Calculations on Rb2Fe(SO4)2·6H2O [P21/c] with HSE06 yield a computed VBM–CBM gap of 4.29 eV.

With HSE06, we obtain for MnGa2MoO6 [C2/c] a computed VBM–CBM gap of 1.95 eV.

Calculations on MgNiP2O7 [P-1] with HSE06 yield a computed VBM–CBM gap of 5.10 eV.

With r²SCAN+rVV10, we obtain for YTb$_2$Cs$_3$Te$_6$ [C2/m, No. 12] (remark: 4f levels left out) a computed VBM–CBM gap of 1.52 eV.